First-principles data

surface-hydroxylated bixbyite-structured In2O3(111) bearing 3.4 bridge-bonded OH per nm², surface O atom (bonded to 3 In, and to In of the adsorbate; 0.4 Å below the adsorbate-free surface's top heavy atom) beside the adsorbed product of the step O-H* + InMe3 → O-InMe2* + CH4, areal coverage of 0.56 per square nanometer; r²SCAN+rVV10 (remark: the product may have lower forms); shortest bond length O-In 2.15 Å; longest bond length O-In 2.30 Å; bond length O-In (to the adsorbate) 2.15 Å